Calculated properties

| compound | space group | system | method | remark | result | experiment |
|---|---|---|---|---|---|---|
| RhAsTe | P213 | (001) surface, 9.2 Å film | vdW-DF-cx | - | calculated band gap 0.00 eV | - |
| monoclinic RhSb$_{3}$Se$_{6}$S$_{2}$ | C2/m | - | rev-vdW-DF2 | - | calculated band gap 0.00 eV | - |
| rhombohedral KPF$_{6}$ | R$\bar{3}$ | (11$\bar{2}$0) surface, 3.7 Å film | GAM | - | electron affinity (EA) 1.48 eV | - |
| rhombohedral AuCoO$_{2}$ | R$\bar{3}$m | (11$\bar{2}$0) surface, 12.9 Å film | r2SCAN meta-GGA | - | magnetic moment per atom 0.22 μB per atom | - |
| tetragonal BaMgGe | P4/nmm | - | DFT-LDA | - | calculated band gap 0.00 eV | - |
| monoclinic ordered Sc$_{2}$AsSe$_{0.5}$S$_{0.5}$ | P2/m | chlorine replacing sulfur, 1 in 4 | r2SCAN-L | - | electronic DOS in a window of about ±0.4 eV centered on the Fermi energy 0.463 states/eV per atom | - |
| OsGa2 | Fddd | neutral Ga vacancy, 36-atom cell, Ga-rich | AM05 | doubtful: it includes the strain energy of another functional's geometry | defect formation energy 3.09 eV | - |
| rhombohedral BaNiCu$_{2}$ | R3m | neutral copper-on-nickel antisite, 32-atom cell, from the pure elements | SOGGA | doubtful: it includes the strain energy of another functional's geometry | defect formation energy -0.05 eV | - |
| Cd3B2O6 | P-1 | neutral O vacancy (site 3 of 6), 44-atom cell, from the pure elements | HSE06 hybrid DFT | doubtful: it includes the strain energy of another functional's geometry | defect formation energy 5.06 eV | - |
| orthorhombic Ca$_{3}$Mg$_{5}$C$_{16}$ | Fmmm | - | mTASK | - | calculated band gap 3.26 eV | - |
| rhombohedral ordered GeTe$_{0.25}$Se$_{0.75}$ | R$\bar{3}$m | - | r2SCAN+rVV10 | doubtful: it includes the strain energy of another functional's geometry | heat of formation -0.16 eV/atom | - |
| NpH3 | P-3m1 | - | optPBE-vdW | - | electronic DOS in a window of about ±0.4 eV centered on the Fermi energy 0.884 states/eV per atom; highest spin moment of any atom 3.505 μB | - |
| hexagonal ordered InSe$_{0.75}$S$_{0.25}$ | P6$_{3}$mc | arsenic replacing sulfur, 1 in 6 | r2SCAN+D3(BJ) | - | substitution energy E$_{sub}$ 1.83 eV | - |
| rhombohedral Cs$_{4}$BeP$_{2}$ | R$\bar{3}$m | (10$\bar{1}$0) surface, 5.2 Å film | HISS+SOC | - | E$_{vac}$ − E$_{VBM}$ 1.49 eV | - |
| Ag2ClF2 | Fddd | (001) surface, 4.7 Å film | r2SCAN meta-GGA | - | work function φ 6.62 eV | - |
| tetragonal ZrIr$_{2}$Pd | P4/mmm | - | GGA-PBEsol | - | electronic DOS in a window of about ±0.4 eV centered on the Fermi energy 0.675 states/eV per atom | - |
| trigonal Co$_{3}$CuSn$_{6}$ | P3m1 | - | r2SCAN meta-GGA | - | heat of formation 0.07 eV/atom | - |
| Ru2Rh2NiAl5 | P4mm | - | PET-OMat-S (machine-learned potential) | - | elastic stiffness constant C$_{44}$ 106.6 GPa; Poisson's ratio (Hill) 0.261; polycrystalline longitudinal elastic wave velocity v$_{l}$ 6.543 km s⁻¹; polycrystalline shear wave velocity 3.719 km s⁻¹; Debye temperature Θ$_{D}$ from the average sound velocity 520.2 K | - |
| tetragonal WMo$_{8}$ | I4/mmm | (1 0 0) surface, 9.4 Å film | r2SCAN+SOC | - | calculated band gap 0.00 eV | - |
| tetragonal AgCuHgSiSe$_{4}$ | I$\bar{4}$ | gold replacing mercury, 1 in 4 | GGA-PBEsol | - | substitution energy E$_{sub}$ 0.77 eV | - |
| tetragonal La$_{3}$YGa$_{4}$ | P4/mmm | neutral vacant yttrium site, 32-atom cell | vdW-DF2 | - | electronic DOS in a window of about ±0.4 eV centered on the Fermi energy 0.789 states/eV per atom | - |
| trigonal ordered Ga$_{1.5}$Al$_{0.5}$NP | P3m1 | oxygen replacing nitrogen (next to 1 Al and 3 Ga), 1 in 8 | GGA-PBEsol | - | substitution energy E$_{sub}$ -1.74 eV | - |
| tetragonal W$_{2}$Co | I4/mcm | (1 0 1) surface, 3.7 Å film | GGA-PBEsol | - | γ$_{surf}$ 3.57 J/m2 | - |
| tetragonal ZrMnPt$_{2}$ | I4/mmm | - | GGA-PBEsol | - | polycrystalline longitudinal elastic wave velocity v$_{l}$ 4.617 km s⁻¹; polycrystalline shear wave velocity 2.403 km s⁻¹; Debye temperature Θ$_{D}$ from the average sound velocity 319.6 K | - |
| tetragonal Nb$_{2}$Cu | I4/mcm | (1 0 1) surface, 3.8 Å film | HSE06 hybrid DFT | - | work function φ 4.03 eV | - |
| Ca3Ir2Si4 | C2/m | Ta substituting for Ca (8-fold site), 1 in 9 | r2SCAN+rVV10 | - | electronic DOS in a window of about ±0.4 eV centered on the Fermi energy 0.393 states/eV per atom | - |
| monoclinic Y$_{3}$Pt$_{2}$Ni | P2$_{1}$/m | - | r2SCAN meta-GGA | - | electronic DOS in a window of about ±0.4 eV centered on the Fermi energy 0.620 states/eV per atom | - |
| monoclinic Ga$_{2}$AlBAs$_{4}$ | Cm | (0 1 0) surface, 5.7 Å film | r2SCAN+rVV10 | - | γ$_{surf}$ 0.91 J/m2 | - |
| chalcopyrite CuGaTe$_{2}$ | - | - | DFT-LDA | - | calculated lowest direct bandgap 0.219 eV | band gap = 1.23 eV (chalcopyrite) |
| SrMg$_{2}$Ag | - | slab cut parallel to the (001) plane, about 13 Å thick, with Cd for the outermost Mg | GGA-PBEsol | - | mean NN distance 2.916 Å; thickness between the outermost atoms 11.11 Å; shortest interatomic distance between a substituted site and the remainder of the film 2.808 Å | - |
| trigonal ordered Sr$_{0.5}$Ca$_{0.5}$AgAs | P$\bar{3}$m1 | - | MS1 | doubtful: it includes the strain energy of another functional's geometry | heat of formation -0.83 eV/atom | - |
| MgCd2Se2Te | P3m1 | - | rMS-RPBEl | - | calculated lowest direct bandgap 0.771 eV | - |